Computed values

- bare, unpassivated (-111) surface of the monoclinic polymorph of HfO2, F atom (in F3S; bonded to S, and to Hf of the surface; F-S 1.82 Å, F-surface Hf 2.25 Å) of reacted SF4 (split into F3S (on Hf and O) and F (on Hf)), θ = 0.76 nm⁻²: r2SCAN+rVV10 (remark: other products may be lower) perpendicular height above the outermost heavy atom of the adsorbate-free substrate 1.2 Å
- ferroelectric orthorhombic (Pca2_1) Hf0.5Zr0.5O2(111) sandwiched between short-circuited Rh(111) electrodes, 6 cation planes thick, ordered alloy, fcc Rh strained to fit the film, abrupt single-domain model, polarization counted from cubic fluorite, with 1 O removed for each outermost cation at its top interface, polarized away from the top interface, at the interface that the polarization points away from: r2SCAN+rVV10 (remark: not checked against measurements) interlayer spacing between the last cation layer of the film and the first electrode layer 2.25 Å, buckling of the first electrode layer 0.30 Å, areal charge density σ of the nearer electrode half from Bader analysis -6.03 e/nm²